{"formula": "third intermediate in the aqueous cleavage of the Si-Ge bond of Si(GeH3)(OH)2-GeH3 (a cluster model of SiGe) by H2F3⁻", "case": "3 further explicit waters, etchant at 1 mol/L, associative path; at this point: with the bond broken and a new group on the center", "xc": "B3LYP-D4/C-PCM", "Si(central)–Ge(leaving) bond length [Å]": 4.270, "new-bond length d(Si–F) [Å]": 1.627, "entering group–reaction centre–leaving group bond angle [°]": 145}
{"formula": "tetragonal (P42/nmc) HfO2 with Gd on 12.5% of the cation sites and Ta on 12.5% of the cation sites", "case": "stress-free, one quasi-random Hf24Gd4Ta4O64 cell", "xc": "r2SCAN", "remark": "the same calculation in r2SCAN+rVV10 missed its lab check; the tetragonal cell is distorted, and is tetragonal only on average", "mean static dielectric constant at fixed strain": 29.4, "minimum principal static dielectric constant (clamped, constant strain)": 19.1, "intermediate principal static dielectric constant at constant strain": 30.3, "largest principal static ε_r at constant strain": 38.7}
{"formula": "gaseous CHF2CF2CHF", "xc": "ωB97M-V//ωB97X-D3(BJ)", "remark": "not checked against measurements", "adiabatic ionization potential [eV]": 9.10}
{"formula": "the reaction CHCHC* → CHC* + CH* on Ru(10-11)", "xc": "optB88-vdW//rev-vdW-DF2", "remark": "the same calculation in rev-vdW-DF2 missed its lab check", "forward activation barrier from the adsorbed reactant [eV]": 0.59}
{"formula": "interstitial O in amorphous In-Ga-Zn-O with an In:Ga:Zn atomic ratio of 1:4:1", "case": "site geometry at q = 0: peroxide, O(1)–Ga 1.90 Å, O(1)–Zn 2.00 Å, O(2)–Ga 2.00, 2.18 Å", "xc": "HISS", "remark": "a learned potential made the glass; not checked against measurements, and a related check on crystals missed; a single hole may be bound too weakly; one site in one model", "effective two-electron correlation energy (U_eff) [eV]": 0.45}
{"formula": "aqueous reaction Hf(OH)3-OSi(OH)3 + HF (Hf–O cleavage, Hf silicate cluster model)", "case": "with 3 more explicit water molecules and 1 mol dm⁻³ etchant, entering group attaches to the metal first, not the most favourable route found", "xc": "LC-ωPBE-D3(BJ)/SMD//B3LYP-D4", "remark": "this method missed its lab check; the metal has fewer neighbors than in many solids, so may react far more easily than its film; the metal may hold too few waters; ωB97M-V's barriers on metals are below measured ones; forms with a further bridge, which can be much lower, were left out", "Gibbs free energy of activation ΔG‡ at 25 °C for the greatest climb from the reactants or any previously reached minimum [kJ mol⁻¹]": 61.5}
{"formula": "bixbyite In2O3", "sg": "Ia-3", "case": "Sn on In's site next to a vacancy of In, charge -1, spin 1/2, on the In site with 6 O at a mean 2.18 Å and the In site with 6 O at a mean 2.19 Å, about C1 symmetry, nucleus: Sn with 6 O at 1.99 to 2.15 Å, part of the defect, 5.36 Å from the atom with the most spin", "xc": "HSE06", "remark": "this charge is never the stable one; the isotropic part lacks core polarization", "tin-119 hyperfine tensor eigenvalue with the smallest absolute value [MHz]": 0.48, "¹¹⁹Sn hyperfine A-tensor eigenvalue with the second-largest absolute value [MHz]": 1.10, "largest-magnitude principal value of the ¹¹⁹Sn hyperfine tensor [MHz]": 1.16}
{"formula": "N on O's site in amorphous In-Ga-Zn oxide (In:Ga:Zn = 5:1:6)", "case": "charge 0, with N bonded to Zn at 1.96 Å, Zn at 1.98 Å, Zn at 1.99 Å, In at 2.21 Å", "xc": "r2SCAN", "remark": "a learned potential made the glass", "Bader charge on that N atom [e]": -1.23}
{"formula": "wurtzite gallium mononitride", "sg": "P6_3mc", "case": "Ni_Ga defect, charge -1, spin 1, about C1 symmetry, nucleus: Ga with 4 N at 1.90 to 1.96 Å, 3.21 Å from the atom with the most spin", "xc": "HSE06", "⁶⁹Ga quadrupolar coupling constant C_Q [MHz]": -14.3, "quadrupole asymmetry parameter": 0.19, "local spin population from Voronoi analysis [electrons]": -0.001, "net s-electron spin within the atom's projector augmented-wave sphere [electrons]": -0.001, "atomic p spin population ρ_p (PAW sphere) [electrons]": -0.001, "d-orbital spin population in the atom's PAW sphere [electrons]": 0.001}
{"formula": "otherwise H-passivated Ge(001)-2×1 surface", "case": "reaction Si3H8(g) → Si2H5* + SiH3* (dissociative adsorption) at the two atoms of one dimer (bare Ge and bare Ge), cell cross-section 2.56 nm² parallel to the surface", "xc": "HSE06-D3(BJ)//r2SCAN+rVV10", "remark": "not checked against measurements", "ΔE_ads before reaction (negative if bound) [eV]": -0.72, "ΔE_rxn from the separated reactants to the product, at the most favourable site found [eV]": -2.50}
{"formula": "one added water molecule (whole or as two hydroxyls) in amorphous InGaZnO4 (cooled at 3 K/ps)", "case": "Fermi level at the conduction band minimum, against water vapour", "xc": "HSE06", "remark": "a learned potential made the glass; not checked against measurements, and a related check on crystals missed; without dispersion", "standard deviation over sites beside voids of the formation energy (charge 0, as two hydroxyls) [eV]": 0.29, "standard deviation over sites beside voids of the formation energy (charge 0, as a whole molecule) [eV]": 0.19}
{"formula": "α-Al2O3", "sg": "R-3c", "case": "N on O's site next to interstitial H, charge -1, spin 1/2, about C1 symmetry, nucleus: O with 4 Al at 1.87 to 1.99 Å and 1 H at 2.04 Å, 2.04 Å from the atom with the most spin", "xc": "r2SCAN on HSE06 geometries", "remark": "this charge is never the stable one; in a test radical the isotropic part was over 25% off the all-electron value", "isotropic ¹⁷O hyperfine constant A_iso [MHz]": -42.3, "¹⁷O dipolar hyperfine coupling T (A∥ = a_iso + 2T) [MHz]": -9.67}
{"formula": "β-Si3N4(0001) with surface densities of 6.0 nm⁻² for NH2 and 6.0 nm⁻² for NH", "case": "band of the rock of NH2 bonded to Si (9 modes per cell), cell covering 1.5 square nanometres", "xc": "r2SCAN+rVV10", "remark": "such values missed their lab check in r2SCAN+rVV10", "intensity-weighted mean harmonic frequency [cm^-1]": 872, "harmonic frequency with H replaced by D [cm^-1]": 687}
{"formula": "amorphous Al2O3 capped with amorphous HfO2", "case": "Hf atom (bonded to 5 O at 2.02 to 2.46 Å and 1 Hf at 3.43 Å; 1.7 Å from the defect's centre; 4.4 Å into the amorphous HfO2 from the interface) at an O vacancy (charge 0; 3.1 Å into the amorphous HfO2 from the interface) in a stack", "xc": "PBEsol ΔSCF on HSE06 geometries", "remark": "atoms' shifts narrowly missed their lab check; one small model of the interface; the frozen core made Hf's shifts 21% too large in test molecules", "ΔBE (Hf 4f, same atom, with defect minus without) [eV]": -0.24, "initial-state contribution to the Hf 4f core-level shift relative to the same atom without the defect [eV]": 0.21, "Hf 4f chemical shift due to final-state effects, relative to the same atom in the defect-free system [eV]": -0.45}
{"formula": "RhI2(ads) on Rh(111)", "xc": "RPBE//rev-vdW-DF2", "remark": "the same calculation in rev-vdW-DF2 missed its lab check", "energy of formation from Rh(s), HI(g) and H2(g) [eV]": -2.13}
{"formula": "the reaction MoOCl4* + SiH3* → MoOCl3* + SiH3Cl* on Si-terminated Mo3Si(110)", "xc": "r2SCAN+rVV10//rev-vdW-DF2", "remark": "this method puts whole depositions too far uphill", "reaction energy with each species adsorbed separately [eV]": -0.52}
{"formula": "a-SiO2 with OH coverage of 4.1 nm⁻²", "case": "surface O atom (bonded to Si, and to Si of the adsorbate; 0.4 Å below the adsorbate-free surface's top heavy atom) beside the adsorbed product of the step O-H* + SiPh(OMe)3 → O-Si(OMe)3* + C6H6, areal coverage of 0.69 per square nanometer", "xc": "r2SCAN+rVV10", "remark": "one small patch, and a learned potential made the glass; the surface is metastable, as it has a lower form; the product may have lower forms", "d(O–Si) [Å]": 1.61, "O(surface)-Si(adsorbate) bond distance [Å]": 1.62}
{"formula": "an O vacancy in amorphous In-Zn oxide (In:Zn = 5:1)", "case": "mean over 3 sites with 4 In around the O site, Fermi level at the conduction band minimum, against ½O2", "xc": "HSE06", "remark": "a learned potential made the glass; not checked against measurements; some of its traps are shallow in r2SCAN, and may ionise in a larger cell", "ΔE_f (charge 0) [eV]": 3.25}
{"formula": "OCHNCHCO adsorbed on Cu(111)", "xc": "rev-vdW-DF2", "d(O_ads–Cu_surf), shortest [Å]": 2.01, "d(C_ads–Cu_surf), shortest [Å]": 2.04, "d(N_ads–Cu_surf), shortest [Å]": 1.98, "longest O-C bond length in the adsorbate [Å]": 1.30, "d(C–C) in the adsorbate [Å]": 1.40, "C-H bond length of the adsorbed species [Å]": 1.10}
{"formula": "zirconium(IV) silicate", "sg": "I4_1/amd", "case": "As_O defect", "xc": "r2SCAN with HSE06 band edges", "remark": "such peaks were too low in GaN; this method missed its lab check on levels", "PL band maximum ħω_max for radiative capture of a VBM hole in charge state -1 [eV]": 3.10}
{"formula": "iridium monosilicide", "sg": "Pnma", "case": "(201) surface plane, outer planes as cut: Si/Ir/IrSi/IrSi at depths of 0.0/0.4/0.6/1.6 Å, axes: 5.6 × 3.3 × 6.3 Å", "xc": "optB88-vdW//rev-vdW-DF2", "remark": "not checked against measurements", "surface energy σ [J m⁻²]": 2.47}
{"formula": "a-ZrO2 between two TiN(001) contacts (5.2 extra O/nm²)", "case": "O atom (bonded to 3 Zr at 2.08 to 2.22 Å; 4.0 Å into the amorphous ZrO2 from the electrode's outer plane) in a stack", "xc": "PBEsol ΔSCF on r2SCAN geometries", "remark": "atoms' shifts narrowly missed their lab check; one small model of the interface; the oxide's binding energies are probably too high", "O 1s binding energy relative to the Fermi level, calibrated to one measured line [eV]": 529.87}
{"formula": "gaseous SiF3(OAc)", "xc": "PBE0-D3(BJ)", "coordination bond length Si-F, central atom to ligand [Å]": 1.563, "minimum Si-O distance from the central atom to a ligand [Å]": 1.638, "longest center-to-ligand Si-O distance [Å]": 2.832, "central Si atomic charge from intrinsic atomic orbitals [e]": 2.09, "net Bader charge on the Si center [e]": 3.33}
{"formula": "amorphous In-Ga-Zn oxide (In:Ga:Zn = 3:1:1)", "case": "In atom (bonded to 5 O at 2.06 to 2.38 Å), defect-free, quenched sample 1", "xc": "LAK on r2SCAN geometries", "remark": "such values missed their lab check, which had only other elements; a learned potential made the glass", "¹¹⁵In quadrupolar coupling constant C_Q [MHz]": 218}